Computed values

| compound | case | functional | remark | ⁷¹Ga NMR quadrupolar coupling parameter C_Q [MHz] | quadrupolar asymmetry parameter ηQ |
|---|---|---|---|---|---|
| Ga-Zn-O in the amorphous phase (Ga:Zn at. ratio 5:1) | Ga atom (bonded to 4 O; 2.48 Å from the defect) at interstitial H (charge -1; as a hydroxyl; nearest metals Ga at 2.4 Å, Ga at 2.5 Å, Ga at 2.5 Å, Ga at 2.6 Å and Zn at 2.6 Å) | r2SCAN | such values missed their lab check; a learned potential made the glass; metals trap two of the electrons; includes a lasting rearrangement of the glass; the sign means little, as η is near 1 | 13.0 | 0.93 |